Simulation summary

Compound  Symmetry  System  Theory  Result
Au3In  Pmmn  +2.4% uniaxial strain along [100], other dimensions held  PBEsol  near-Fermi-level density of states (DOS, window half-width ≈ 0.2 eV) 0.329 states/eV per atom; elastic strain energy 5.166 meV atom⁻¹; uniaxial stress σ (positive in tension) 3.904 GPa
HfTaO4 (hafnium tantalum oxide)  P-4m2, No. 115  -  PBEsol  near-Fermi-level density of states (DOS, window half-width ≈ 0.2 eV) 0.673 states/eV per atom